DFT results

r2SCAN+U run on MnNb2O6 [P-31m, No. 162] finished: lesser of the donor's d share of the valence edge and the acceptor's d share of the conduction edge = 49 %